Within DFT (PBEsol), aluminum substituting for germanium in monoclinic Sn₂GeSiO₈ in #3 (1 in 4) is found to have a net spin moment of the cell of 0.998 μB and a largest spin moment on one atom of 0.091 μB.

Within DFT (PBE), a neutral tungsten vacancy defect (site 2 of 2) in a sheet of W₂MoS₆ (27-atom cell) (remark: doubtful: the moment doesn't fit the electron count, so bands are partly filled on this k-mesh) is found to have a net spin moment of the cell of 0.896 μB and a largest spin moment on one atom of 0.098 μB.

Within DFT (PBE), a neutral aluminum vacancy defect in tetragonal Ga₂AlPAs₂ in #119 (under +2% of biaxial strain in the (001) plane (on the ordered crystal's own axes), 30-atom cell) (remark: doubtful: the moment doesn't fit the electron count, so bands are partly filled on this k-mesh) is found to have a net spin moment of the cell of 0.699 μB and a largest spin moment on one atom of 0.051 μB.

A neutral oxygen vacancy defect (next to 1 Ti) in orthorhombic BaSrTiSnO₆ in #25 (30-atom cell) was studied in r2SCAN meta-GGA, where its net spin moment of the cell equals 2 μB and its largest spin moment on one atom equals 0.393 μB.

A neutral Zn vacancy in MgZnO2 in R-3m (28-atom cell) was studied in DFT-LDA (remark: doubtful), where its net spin moment of the cell equals 0.402 μB and its largest spin moment on one atom equals 0.026 μB.

Within DFT (PBEsol), silver substituting for silicon in trigonal TiSiO₄ in #150 (1 in 6) is found to have a net spin moment of the cell of 3 μB and a largest spin moment on one atom of 0.799 μB.

Indium substituting for zinc (site 1 of 3) in trigonal CdZn₃S₂Se₂ in #156 (16.7% In) was studied in DFT (PBE) (remark: doubtful), where its net spin moment of the cell equals 0.463 μB and its largest spin moment on one atom equals 0.071 μB.

Within DFT (PBEsol), Mn substituting for Zn (site 2 of 2) in MgCdZn4O6 in Pmm2 (1 in 8) is found to have a net spin moment of the cell of 4.94 μB and a largest spin moment on one atom of 4.196 μB.

Within r2SCAN meta-GGA, Sn substituting for Sb in Ga4P2AsSb in R3m (1 in 4) (remark: doubtful: the moment doesn't fit the electron count, so bands are partly filled on this k-mesh) is found to have a net spin moment of the cell of 0.556 μB and a largest spin moment on one atom of 0.057 μB.

A neutral Si vacancy in diamond cubic Si in Fd-3m (54-atom cell) was studied in HSE03 (remark: doubtful), where its net spin moment of the cell equals 2 μB.

Gallium substituting for silicon in β-Si₃N₄ (1 in 12) was studied in DFT (PBEsol) (remark: doubtful: the moment doesn't fit the electron count, so bands are partly filled on this k-mesh), where its net spin moment of the cell equals 0.713 μB and its largest spin moment on one atom equals 0.151 μB.

Within DFT (PBEsol), a neutral gallium vacancy defect in trigonal In₃GaN₃As in #156 (32-atom cell) (remark: doubtful) is found to have a net spin moment of the cell of 0.177 μB and a largest spin moment on one atom of 0.021 μB.

A neutral Cd-on-Te antisite in CdZnSeTe in R3m (28-atom cell) was studied in DFT (PBEsol) (remark: doubtful: the moment doesn't fit the electron count, so bands are partly filled on this k-mesh), where its net spin moment of the cell equals 1.048 μB and its largest spin moment on one atom equals 0.070 μB.

Within r2SCAN meta-GGA, a neutral zinc vacancy defect in cubic ZnAl₂S₄ in #227 (28-atom cell) (remark: doubtful: the moment doesn't fit the electron count, so bands are partly filled on this k-mesh) is found to have a net spin moment of the cell of 1.224 μB and a largest spin moment on one atom of 0.168 μB.

Within SCAN, a neutral In vacancy (site 5 of 7) in In7GaN8 in P3m1 (48-atom cell) (remark: doubtful: the moment doesn't fit the electron count, so bands are partly filled on this k-mesh) is found to have a net spin moment of the cell of 3.108 μB and a largest spin moment on one atom of 0.550 μB.

Carbon substituting for nitrogen (site 1 of 8) in monoclinic Ge₃Si₃N₈ in #6 (1 in 16) was studied in DFT (PBE), where its net spin moment of the cell equals 1 μB and its largest spin moment on one atom equals 0.397 μB.

A neutral Al vacancy in Al3GaP4 in P-43m (32-atom cell) was studied in DFT (PBEsol) (remark: doubtful: the moment doesn't fit the electron count, so bands are partly filled on this k-mesh), where its net spin moment of the cell equals 1.889 μB and its largest spin moment on one atom equals 0.177 μB.

Te substituting for Br in SbSeBr in Pnma (1 in 8) was studied in DFT-LDA (remark: doubtful: the moment doesn't fit the electron count, so bands are partly filled on this k-mesh), where its net spin moment of the cell equals 0.677 μB and its largest spin moment on one atom equals 0.159 μB.

Within mBJ, Ni substituting for Zn (site 1 of 3) in Mg3Zn5O8 in Amm2 (20% Ni) is found to have a net spin moment of the cell of 2 μB and a largest spin moment on one atom of 1.805 μB.

Nitrogen substituting for oxygen in calcite-type InBO₃ (16.7% N) was studied in r2SCAN meta-GGA, where its net spin moment of the cell equals 1 μB.

Copper substituting for zinc in trigonal MgCdZnO₃ in #156 (1 in 4) was studied in PBE+U, where its net spin moment of the cell equals 1 μB and its largest spin moment on one atom equals 0.669 μB.

V substituting for Ti in SrTiO3 in R3m (14.3% V) was studied in DFT (PBEsol) (remark: doubtful), where its net spin moment of the cell equals 0.997 μB.

Vanadium substituting for molybdenum in a sheet of MoSe₂ (14.3% V) was studied in DFT (PBEsol) (remark: doubtful: the moment doesn't fit the electron count, so bands are partly filled on this k-mesh), where its net spin moment of the cell equals 0.555 μB and its largest spin moment on one atom equals 0.195 μB.

Chlorine substituting for sulfur (site 1 of 2) in monoclinic ZnPS₃ in #12 (1 in 18) was studied in rev-vdW-DF2 (remark: doubtful: the moment doesn't fit the electron count, so bands are partly filled on this k-mesh), where its net spin moment of the cell equals 0.778 μB and its largest spin moment on one atom equals 0.163 μB.